Computed values

pristine Ru(0001) slab, band of the rock of CH3 bonded to C (the 3rd highest in wavenumber of 4 such; 2 modes per cell) at the reacting site before the step ZnEt* → Zn* + Et* (earlier: ZnEt2 dissociates at its bond to Et), 1.0 nm² surface cell / r²SCAN+rVV10 (remark: such values missed their lab check in r2SCAN+rVV10) / harmonic vibrational frequency (intensity-weighted average): 994 cm-1 / harmonic frequency with H replaced by D: 752 cm-1
TiN(111) (1 ML NH on the next-layer N sites), band of the antisymmetric Ti-N stretch of NH bonded to three Ti (mixed with the antisymmetric Ti-N stretch of N bonded to Mo and three Ti; 13 modes per cell) at the reacting site after the step N-H* + MoO2Cl2 → N-MoO2Cl* + HCl, 0.9 nm² surface cell / r²SCAN+rVV10 (remark: such values missed their lab check in r2SCAN+rVV10; an idealized termination; the product may have lower forms; less sure, as it couples to atoms that were held) / harmonic vibrational frequency (intensity-weighted average): 445 cm-1 / harmonic frequency with H replaced by D: 435 cm-1
cubic zinc(II) sulfide, P(S), charge +3, C1 symmetry, further mode above the host's phonon bands: the highest of 3 calculated, largest on an S with 4 Zn as neighbours / DFT-r2SCAN (remark: the defect has a further local mode, which wasn't calculated; the cell may be too small) / harmonic wavenumber: 402 cm-1
a-InGaZnO4 with 6.9 surface OH sites per nm², band of the O-H stretch of weakly hydrogen-bonded OH bonded to Ga and In (one mode per cell) at the reacting site before the step O-H* + O-Si(SiCl3)Cl2* → (O)2Si(SiCl3)Cl* + HCl (earlier: Si2Cl6 binds at O-H and loses Cl as HCl; SiCl3 = trichlorosilyl), 1.2 nm² surface cell / rev-vdW-DF2 (remark: such values missed their lab check in r2SCAN+rVV10; one small patch, and a learned potential made the glass) / harmonic wavenumber: 3583 cm-1
zinc-blende GaAs in F-43m, Ga on As's site next to O on As's site, charge +1, C1 symmetry, local vibrational mode: the highest of 2 / DFT-r2SCAN (remark: the ground state's spin is unsure; a nearby empty level may soften the modes too much; the cell may be too small) / harmonic wavenumber: 444 cm-1 / harmonic wavenumber for a supercell of 64 lattice sites with single-k-point sampling: 455 cm-1 / harmonic wavenumber after ¹⁶O → ¹⁸O isotopic substitution of the defect's oxygen: 420 cm-1
SiO2(101) (α-cristobalite, 4.9 single silanols/nm²), band of the Mo-Cl stretch of Cl bonded to Mo (one mode per cell) at the reacting site before the step O-MoCl3(OH)* + H2O → O-MoCl2(OH)2* + HCl (earlier: MoCl5 binds at O-H and loses Cl as HCl, then H2O replaces the grafted group's Cl with OH, releasing HCl), 1.6 nm² surface cell / r²SCAN+rVV10 (remark: such values missed their lab check in r2SCAN+rVV10; less sure, as it couples to atoms that were held) / harmonic wavenumber: 411 cm-1 / harmonic frequency with H replaced by D: 414 cm-1
hydroxylated monoclinic HfO2(-111), with 2.3 terminal OH and 2.3 bridging OH per nm², band of the antisymmetric Hf-O stretch of O bonded to three Hf and Mo (mixed with the Hf-O stretch of O bonded to Hf and Mo; Mo-O stretch of O bonded to three Hf and Mo; one mode per cell) at the reacting site after the step O-H* + MoO2Cl2 → O-MoO2Cl* + HCl, 1.3 nm² cell / rev-vdW-DF2 (remark: such values missed their lab check in r2SCAN+rVV10; the product may have lower forms; less sure, as it couples to atoms that were held) / harmonic wavenumber: 524 cm-1
amorphous Si3N4 with 4.3 NH2 and 4.3 NH per nm², band of the Si-N stretch of NH bonded to Hf and Si (one mode per cell) at the reacting site after the step N-H* + Hf(NMe2)4 → N-Hf(NMe2)3* + HNMe2, 1.2 nm² cell / rev-vdW-DF2 (remark: such values missed their lab check in r2SCAN+rVV10; one small patch, and a learned potential made the glass; the product may have lower forms) / harmonic wavenumber: 878 cm-1
(10-10) face of AlN whose topmost Al atoms each carry one NH2 and whose topmost N atoms each carry one H, band of the Al-N stretch of NH2 bonded to Al (mixed with the motion of the slab's own bonds; rock of NH2 bonded to Al; 5 modes per cell) at the reacting site after the step N-H* + HfCl4 → N-HfCl3* + HCl, 0.9 nm² surface cell / DFT-PBEsol (remark: the product may have lower forms) / harmonic vibrational frequency (intensity-weighted average): 722 cm-1
2H-tungsten diselenide, O(Se)–P(Se), 2H polytype, at the measured lattice, charge 0, C1 symmetry, local vibrational mode: the highest of 7 / RPBE / harmonic wavenumber: 502 cm-1
a-Ta2O5 with 4.7 surface OH sites per nm², band of the Ta-O stretch of OH bonded to Ta (the lower in wavenumber of 2 such; one mode per cell), 1.3 nm² surface cell / rev-vdW-DF2 (remark: such values missed their lab check in r2SCAN+rVV10; one small patch, and a learned potential made the glass; less sure, as it couples to atoms that were held) / harmonic wavenumber: 557 cm-1
alpha-aluminium oxide in R-3c, #167, C(Al)–Y(Al), charge +2, C1 symmetry, local vibrational mode: the highest of 3 / DFT-r2SCAN (remark: its lab check passed, but had no case like this) / harmonic wavenumber: 1432 cm-1 / harmonic LVM frequency (defect carbon as ¹³C instead of ¹²C): 1390 cm-1
wurtzite zinc(II) oxide in P6_3mc, #186, Al(Zn)–Cu(Zn), charge +1, Cs symmetry, local vibrational mode: the 6th highest of 7, in a phonon gap / DFT-r2SCAN (remark: its lab check passed, but had no case like this) / harmonic wavenumber: 310 cm-1
pristine Ir(111) slab, band of the antisymmetric deformation of CH3 bonded to Si (6 modes per cell) at the reacting site after the step SiHMe3 → SiMe3* + H*, 1.0 nm² surface cell / DFT-PBEsol (remark: such values missed their lab check in r2SCAN+rVV10; the product may have lower forms) / harmonic vibrational frequency (intensity-weighted average): 1360 cm-1
bare Ge(100), with buckled dimers (p(2×2)), band of the Hf-N stretch of N bonded to two C and Hf (one mode per cell) at the reacting site after the step Hf(NEtMe)4 → Hf(NEtMe)3* + NEtMe*, 1.3 nm² cell / DFT-PBEsol (remark: another conformer than in r2SCAN+rVV10; the product may have lower forms) / harmonic wavenumber: 517 cm-1
Si0.5Ge0.5(100), with OH on each dimer's Si and H on its Ge, on alternate sides of the row, band of the rock of CH3 bonded to Si (the 3rd highest in wavenumber of 3 such; one mode per cell) at the reacting site after the step O-H* + SiMe3(NMe2) → O-SiMe3* + HNMe2, 1.2 nm² surface cell / DFT-PBEsol (remark: one random arrangement of the alloy; the product may have lower forms) / harmonic wavenumber: 659 cm-1